DFT results

At the r2SCAN+rVV10 level, Sc2Te3 (Immm) shows a net magnetic moment μ of 0.00 Bohr magnetons per atom.
At the r2SCAN level, O3-ScNaO2 (R-3m) shows a modulus of rigidity of 80 GPa and a Young's modulus E of 194 GPa.
At the diffusion Monte Carlo on cohesion (with LDA's fixed nodes, against r2SCAN+rVV10) level, tetrafluorosilane (SiF4) (I-43m) shows a DMC correction to E_coh of -0.01 eV per atom.
According to the RPA on formation and cohesion (on r2SCAN's orbitals), orthorhombic lanthanum borate has a RPA formation energy of -3.33 eV per atom.